Computed values

| Formula | Symmetry | System | Functional | Shortest distance between the two Co atoms [Å] |
|---|---|---|---|---|
| orthorhombic MnFe$_{3}$Co$_{2}$Ni$_{10}$ | Pmm2 | close pair | PBEsol | 2.479 |